tetragonal ordered SrHf₀.₅Zr₀.₅O₃ (space group No. 87), biaxial ε∥ = -1%, (110) plane by DFT (PBE) -> lattice strain Δd/d0 of the (110) planes 0.568 %